Relaxed structures from a DFT study of these cases:
- tetrakis(dimethylamido)hafnium adsorbed on a full inhibitor layer of dichlorodimethylsilane (bound by SiMe2Cl2 → SiC2H6* + 2 Cl*; 2.0 per nm²) on bare W(110)
- the reaction Hf(NMe2)4 → C8H23HfN4* + H* (by C-H scission; Hf(NMe2)4 = tetrakis(dimethylamido)hafnium) at a full inhibitor layer of dichlorodimethylsilane (bound by SiMe2Cl2 → SiC2H6* + 2 Cl*; 2.0 per nm²) on bare W(110)
- the reaction Hf(NMe2)4 → Hf(NMe2)3* + NMe2* (Hf(NMe2)4 = tetrakis(dimethylamido)hafnium) at a full inhibitor layer of dichlorodimethylsilane (bound by SiMe2Cl2 → SiC2H6* + 2 Cl*; 2.0 per nm²) on bare W(110)
- the reaction [Cl]* + Hf(NMe2)4 → NMe2* + [Cl]Hf(NMe2)3 (Hf(NMe2)4 = tetrakis(dimethylamido)hafnium) at a full inhibitor layer of dichlorodimethylsilane (bound by SiMe2Cl2 → SiC2H6* + 2 Cl*; 2.0 per nm²) on bare W(110)
- tetrakis(dimethylamido)hafnium adsorbed on a full inhibitor layer of dichlorodimethylsilane (bound by SiMe2Cl2 → SiC2H6* + 2 Cl*; 2.0 per nm²), less one molecule per cell, on bare W(110)
- the reaction Hf(NMe2)4 → C8H23HfN4* + H* (by C-H scission; Hf(NMe2)4 = tetrakis(dimethylamido)hafnium) at a full inhibitor layer of dichlorodimethylsilane (bound by SiMe2Cl2 → SiC2H6* + 2 Cl*; 2.0 per nm²), less one molecule per cell, on bare W(110)

They can include metastable forms and reference structures, such as a clean host or a free molecule. Learned potentials proposed many of the starting structures, and made any amorphous part.

A slab (C4Cl4H12Si2W84), relaxed in r2SCAN+rVV10 with the first 42 atoms held:
106
Lattice="12.9382 0 0 -5.9863 11.47 0 0 0 25" pbc="T T F"
W 3.862 0.273 6
W 11.586 0.819 6
W 6.373 1.365 6
W 1.159 1.912 6
W 8.883 2.458 6
W 3.669 3.004 6
W -1.545 3.55 6
W 6.179 4.096 6
W 0.965 4.643 6
W 8.69 5.189 6
W 3.476 5.735 6
W -1.738 6.281 6
W 5.986 6.827 6
W 0.772 7.374 6
W 8.497 7.92 6
W 3.283 8.466 6
W -1.931 9.012 6
W 5.793 9.558 6
W 0.579 10.104 6
W -4.635 10.651 6
W 3.09 11.197 6
W 0 0 8.235
W 7.724 0.546 8.235
W 2.51 1.092 8.235
W 10.235 1.639 8.235
W 5.021 2.185 8.235
W -0.193 2.731 8.235
W 7.531 3.277 8.235
W 2.317 3.823 8.235
W 10.042 4.37 8.235
W 4.828 4.916 8.235
W -0.386 5.462 8.235
W 7.338 6.008 8.235
W 2.124 6.554 8.235
W -3.09 7.101 8.235
W 4.635 7.647 8.235
W -0.579 8.193 8.235
W 7.145 8.739 8.235
W 1.931 9.285 8.235
W -3.283 9.832 8.235
W 4.441 10.378 8.235
W -0.772 10.924 8.235
W 3.861 0.283 10.463
W 11.594 0.817 10.476
W 6.371 1.367 10.491
W 1.158 1.908 10.468
W 8.888 2.449 10.456
W 3.662 3.013 10.456
W -1.537 3.541 10.456
W 6.175 4.105 10.456
W 0.966 4.646 10.468
W 8.691 5.187 10.491
W 3.469 5.737 10.476
W -1.736 6.271 10.463
W 5.991 6.831 10.473
W 0.769 7.391 10.474
W 8.499 7.911 10.498
W 3.288 8.459 10.465
W -1.931 9.012 10.494
W 5.788 9.565 10.465
W 0.577 10.114 10.498
W -4.631 10.634 10.475
W 3.086 11.193 10.474
W 2.525 1.088 12.612
W 10.253 1.613 12.624
W 5.005 2.159 12.641
W 10.057 4.396 12.641
W 4.81 4.941 12.624
W -0.401 5.468 12.611
W 4.659 7.687 12.611
W -0.607 8.133 12.635
W -3.256 9.892 12.635
W 4.418 10.335 12.611
W 12.927 0.008 12.653
W 7.817 0.565 12.702
W -0.17 2.81 12.654
W 7.532 3.276 12.69
W 2.294 3.744 12.654
W 7.246 5.989 12.702
W 2.135 6.547 12.653
W -3.088 7.083 12.713
W 7.115 8.762 12.674
W 1.962 9.262 12.674
W -0.774 10.941 12.714
Cl 11.961 1.457 14.58
Cl 3.103 5.099 14.582
Cl -4.035 8.606 14.576
Cl 0.173 9.42 14.576
Si 6.654 2.039 14.679
Si 8.409 4.515 14.679
H 6.694 6.608 14.747
H 2.38 11.412 14.747
C 7.798 0.668 15.379
C 7.263 5.884 15.379
H 8.58 1.193 15.936
H 6.483 5.358 15.936
H 10.039 3.179 16.03
H 5.008 3.362 16.023
H 7.212 0.043 16.055
H 7.849 6.511 16.055
C 5.68 2.527 16.223
C 9.382 4.027 16.223
H 9.999 4.87 16.544
H 5.08 1.678 16.557
H 6.364 2.8 17.034
H 8.699 3.777 17.041

A slab (C12Cl4H36HfN4Si2W84), relaxed in r2SCAN+rVV10 with the first 42 atoms held:
143
Lattice="12.9382 0 0 -5.9863 11.47 0 0 0 27.5" pbc="T T F"
W 3.862 0.273 6
W 11.586 0.819 6
W 6.373 1.365 6
W 1.159 1.912 6
W 8.883 2.458 6
W 3.669 3.004 6
W -1.545 3.55 6
W 6.179 4.096 6
W 0.965 4.643 6
W 8.69 5.189 6
W 3.476 5.735 6
W -1.738 6.281 6
W 5.986 6.827 6
W 0.772 7.374 6
W 8.497 7.92 6
W 3.283 8.466 6
W -1.931 9.012 6
W 5.793 9.558 6
W 0.579 10.104 6
W -4.635 10.651 6
W 3.09 11.197 6
W 0 0 8.235
W 7.724 0.546 8.235
W 2.51 1.092 8.235
W 10.235 1.639 8.235
W 5.021 2.185 8.235
W -0.193 2.731 8.235
W 7.531 3.277 8.235
W 2.317 3.823 8.235
W 10.042 4.37 8.235
W 4.828 4.916 8.235
W -0.386 5.462 8.235
W 7.338 6.008 8.235
W 2.124 6.554 8.235
W -3.09 7.101 8.235
W 4.635 7.647 8.235
W -0.579 8.193 8.235
W 7.145 8.739 8.235
W 1.931 9.285 8.235
W -3.283 9.832 8.235
W 4.441 10.378 8.235
W -0.772 10.924 8.235
W 3.657 3.006 10.441
W 3.863 0.284 10.478
W 11.589 0.813 10.469
W 6.38 1.365 10.485
W 1.162 1.912 10.472
W 8.895 2.448 10.462
W -1.528 3.552 10.45
W 6.167 4.1 10.467
W 0.959 4.643 10.477
W 8.686 5.186 10.486
W 3.467 5.731 10.475
W -1.748 6.275 10.46
W 5.991 6.834 10.472
W 0.771 7.372 10.483
W 8.491 7.915 10.492
W 3.289 8.461 10.466
W -1.933 9.012 10.486
W 5.791 9.567 10.473
W 0.576 10.109 10.49
W -4.632 10.64 10.477
W 3.085 11.187 10.474
W 2.527 1.109 12.627
W 10.241 1.617 12.589
W -0.19 2.753 12.64
W 10.069 4.4 12.63
W 4.822 4.908 12.601
W 2.17 6.582 12.644
W 4.635 7.625 12.615
W -0.623 8.149 12.609
W -3.265 9.857 12.647
W 4.408 10.337 12.647
W 12.879 0.002 12.655
W 7.785 0.564 12.691
W 5.017 2.166 12.673
W 7.532 3.267 12.703
W 2.316 3.765 12.663
W -0.389 5.442 12.662
W 7.28 5.991 12.696
W -3.109 7.095 12.695
W 7.115 8.728 12.663
W 1.926 9.268 12.662
W -0.758 10.959 12.706
H -4.338 11.253 13.661
Cl 1.352 5.335 14.619
Cl 0.139 9.392 14.599
Si 6.558 2.115 14.722
Si 8.474 4.479 14.675
Cl -4.015 8.603 14.665
Cl 12.125 1.519 14.805
H 6.804 6.571 14.764
H 4.541 9.83 14.847
H 2.196 11.456 14.791
C 7.636 0.71 15.442
C 7.376 5.86 15.407
H 3.679 0.999 15.549
H 4.283 11.379 15.73
H -3.225 10.866 15.775
C 2.786 0.473 15.888
H 2.675 2.932 15.861
H 5.892 8.121 15.878
C 4.496 10.319 15.865
H 8.421 1.204 16.022
H 6.6 5.366 15.999
H 7.034 0.079 16.103
H 10.022 3.053 16.055
H 5.126 3.619 16.142
H 7.986 6.497 16.05
C 9.449 3.967 16.219
C 5.799 2.783 16.338
N 1.798 1.093 16.427
H 0.995 3.041 16.405
H 3.628 9.85 16.353
H 10.15 4.769 16.468
C 1.949 2.542 16.58
N 5.716 10.087 16.586
H 5.233 1.994 16.842
C 5.902 8.672 16.828
H 6.581 3.109 17.034
H 8.775 3.831 17.073
Hf 12.763 0.23 17.202
H 6.851 8.477 17.326
H -4.072 9.69 17.369
H 5.092 8.267 17.452
H 2.288 2.766 17.596
H 9.761 0.179 18.153
N 11.485 1.373 18.24
H 9.444 1.919 18.288
H -1.489 3.486 18.405
C -4.073 9.959 18.431
C 10.11 1.107 18.608
H 0.104 2.744 18.623
H -3.078 10.367 18.669
N -5.135 10.892 18.742
C -0.966 2.612 18.817
H -4.19 9.02 18.99
H 10.01 1.009 19.699
H -1.099 2.62 19.908
C -5.234 11.135 20.164
H -0.067 0.352 20.374
H 1.68 0.097 20.567
H 7.516 10.202 20.713

A slab (C12Cl4H36HfN4Si2W84), relaxed in r2SCAN+rVV10 with the first 42 atoms held:
143
Lattice="12.9382 0 0 -5.9863 11.47 0 0 0 27.5" pbc="T T F"
W 3.862 0.273 6
W 11.586 0.819 6
W 6.373 1.365 6
W 1.159 1.912 6
W 8.883 2.458 6
W 3.669 3.004 6
W -1.545 3.55 6
W 6.179 4.096 6
W 0.965 4.643 6
W 8.69 5.189 6
W 3.476 5.735 6
W -1.738 6.281 6
W 5.986 6.827 6
W 0.772 7.374 6
W 8.497 7.92 6
W 3.283 8.466 6
W -1.931 9.012 6
W 5.793 9.558 6
W 0.579 10.104 6
W -4.635 10.651 6
W 3.09 11.197 6
W 0 0 8.235
W 7.724 0.546 8.235
W 2.51 1.092 8.235
W 10.235 1.639 8.235
W 5.021 2.185 8.235
W -0.193 2.731 8.235
W 7.531 3.277 8.235
W 2.317 3.823 8.235
W 10.042 4.37 8.235
W 4.828 4.916 8.235
W -0.386 5.462 8.235
W 7.338 6.008 8.235
W 2.124 6.554 8.235
W -3.09 7.101 8.235
W 4.635 7.647 8.235
W -0.579 8.193 8.235
W 7.145 8.739 8.235
W 1.931 9.285 8.235
W -3.283 9.832 8.235
W 4.441 10.378 8.235
W -0.772 10.924 8.235
W 3.658 3.009 10.445
W 5.982 6.84 10.449
W 3.862 0.283 10.48
W 11.589 0.811 10.467
W 6.379 1.368 10.49
W 1.158 1.914 10.469
W 8.891 2.455 10.474
W -1.54 3.558 10.468
W 6.164 4.101 10.465
W 0.961 4.644 10.473
W 8.688 5.181 10.482
W 3.468 5.733 10.472
W -1.751 6.273 10.469
W 0.769 7.376 10.477
W 8.492 7.918 10.491
W 3.281 8.464 10.46
W -1.931 9.013 10.487
W 5.791 9.565 10.472
W 0.574 10.112 10.492
W -4.633 10.637 10.48
W 3.084 11.189 10.471
W 2.528 1.107 12.628
W 10.253 1.602 12.585
W -0.165 2.746 12.63
W 4.846 4.904 12.611
W -0.344 5.446 12.637
W 7.292 6.015 12.636
W 2.172 6.58 12.646
W 4.659 7.608 12.604
W -0.629 8.144 12.604
W 4.414 10.325 12.639
W 7.799 0.576 12.693
W 5.002 2.172 12.668
W 7.512 3.294 12.745
W 2.324 3.768 12.657
W 10.087 4.359 12.678
W -3.147 7.105 12.69
W 7.119 8.71 12.687
W 1.927 9.266 12.651
W -3.26 9.854 12.656
W -0.764 10.963 12.721
W 6.89 11.465 12.652
H -4.35 11.249 13.655
Si 8.349 4.75 14.639
Cl 1.348 5.374 14.644
Cl 0.149 9.376 14.597
Si 6.553 1.981 14.691
H -1.932 4.192 14.681
Cl -4.024 8.619 14.691
H 2.308 11.381 14.723
Cl 12.097 1.509 14.766
H 4.641 9.763 14.92
C 10.121 4.403 15.328
C 7.73 0.626 15.368
H 3.615 0.977 15.514
H -3.328 10.869 15.767
H 4.324 11.296 15.793
C 2.712 0.477 15.867
H 8.502 1.18 15.908
H 2.692 2.933 15.857
H -2.519 5.267 15.929
H 6.181 8.139 15.923
C 4.587 10.247 15.933
H 10.024 3.509 15.952
H 6.491 5.593 16.104
H 1.19 11.456 16.06
H 5.156 3.413 16.213
C 7.565 5.446 16.219
C 5.803 2.545 16.345
H 0.996 3.089 16.331
N 1.748 1.126 16.418
H 8.029 6.41 16.444
H 3.751 9.748 16.446
C 1.931 2.571 16.552
N 5.834 10.088 16.637
H 5.226 1.735 16.802
C 6.123 8.688 16.873
H 6.602 2.805 17.047
H 7.752 4.778 17.065
Hf 12.733 0.317 17.24
H 7.073 8.567 17.395
H 5.336 8.219 17.48
H 2.233 2.805 17.577
H -4.003 9.913 17.636
H 9.411 2.202 17.875
H 9.621 0.444 17.98
N 11.405 1.541 18.123
H -1.439 3.66 18.09
C 9.986 1.399 18.36
H 0.067 2.848 18.543
C -1.024 2.8 18.633
C -4.06 10.258 18.674
H -3.095 10.727 18.917
N -5.17 11.168 18.871
H -4.164 9.361 19.299
H 9.761 1.445 19.435
H -1.262 2.925 19.699
C 0.663 0.057 20.263
H -0.187 0.727 20.391
H 1.562 0.557 20.654
H -5.495 10.638 20.886

A slab (C4Cl4H12Si2W84), relaxed in r2SCAN+rVV10 with the first 42 atoms held:
106
Lattice="12.9382 0 0 -5.9863 11.47 0 0 0 25" pbc="T T F"
W 3.862 0.273 6
W 11.586 0.819 6
W 6.373 1.365 6
W 1.159 1.912 6
W 8.883 2.458 6
W 3.669 3.004 6
W -1.545 3.55 6
W 6.179 4.096 6
W 0.965 4.643 6
W 8.69 5.189 6
W 3.476 5.735 6
W -1.738 6.281 6
W 5.986 6.827 6
W 0.772 7.374 6
W 8.497 7.92 6
W 3.283 8.466 6
W -1.931 9.012 6
W 5.793 9.558 6
W 0.579 10.104 6
W -4.635 10.651 6
W 3.09 11.197 6
W 0 0 8.235
W 7.724 0.546 8.235
W 2.51 1.092 8.235
W 10.235 1.639 8.235
W 5.021 2.185 8.235
W -0.193 2.731 8.235
W 7.531 3.277 8.235
W 2.317 3.823 8.235
W 10.042 4.37 8.235
W 4.828 4.916 8.235
W -0.386 5.462 8.235
W 7.338 6.008 8.235
W 2.124 6.554 8.235
W -3.09 7.101 8.235
W 4.635 7.647 8.235
W -0.579 8.193 8.235
W 7.145 8.739 8.235
W 1.931 9.285 8.235
W -3.283 9.832 8.235
W 4.441 10.378 8.235
W -0.772 10.924 8.235
W 3.665 3.003 10.447
W 5.984 6.844 10.45
W 3.86 0.278 10.47
W 11.591 0.815 10.472
W 6.374 1.367 10.493
W 1.159 1.91 10.471
W 8.883 2.456 10.467
W -1.543 3.551 10.475
W 6.163 4.106 10.46
W 0.963 4.643 10.475
W 8.69 5.181 10.48
W 3.467 5.731 10.475
W -1.75 6.271 10.467
W 0.77 7.378 10.481
W 8.497 7.917 10.491
W 3.282 8.463 10.456
W -1.929 9.014 10.492
W 5.788 9.565 10.467
W 0.575 10.113 10.496
W -4.632 10.632 10.476
W 3.084 11.193 10.472
W 2.508 1.083 12.619
W 10.257 1.592 12.609
W 4.977 2.185 12.644
W -0.17 2.743 12.631
W 4.841 4.919 12.606
W -0.358 5.447 12.633
W 7.29 6.018 12.631
W 2.174 6.573 12.648
W 4.656 7.617 12.61
W -0.62 8.143 12.615
W -3.271 9.888 12.645
W 4.419 10.316 12.609
W 7.808 0.571 12.7
W 7.509 3.293 12.727
W 2.325 3.768 12.664
W 10.072 4.37 12.686
W -3.134 7.105 12.688
W 7.12 8.735 12.698
W 1.94 9.267 12.658
W -0.779 10.957 12.721
W 6.933 11.463 12.651
Cl 11.967 1.46 14.605
Cl 1.371 5.263 14.599
Cl -4.049 8.64 14.624
Cl 0.167 9.394 14.581
Si 6.628 1.94 14.661
H -1.977 4.238 14.684
Si 8.287 4.721 14.652
H 2.451 11.404 14.741
C 10.068 4.436 15.326
C 7.838 0.632 15.374
H 8.595 1.205 15.919
H -2.589 5.311 15.916
H 4.873 3.149 15.977
H 10.001 3.55 15.965
H 6.347 5.412 16.064
H 1.297 11.458 16.058
C 5.577 2.342 16.179
C 7.425 5.349 16.212
H 5.014 1.454 16.474
H 7.799 6.344 16.465
H 6.225 2.632 17.012
H 7.636 4.685 17.056
